r²SCAN gives SrY2O4 (Cmcm, No. 63) (at 300 kelvin) a median MFP of heat-carrying phonons of 24 nm, a median phonon group velocity (heat-carrying modes) of 3.1 km/s and a median heat-carrier lifetime of 7.0 ps.
r²SCAN gives CaZnZr2N4 (Cmcm, No. 63) a phonon free energy at 50 K of 62 meV/atom, a phonon free energy at 100 K of 60 meV/atom, a phonon free energy at 200 K of 50 meV/atom, a phonon free energy at 298 K of 32 meV/atom, a phonon free energy at 600 K of -59 meV/atom and a phonon free energy at 1000 K of -236 meV/atom.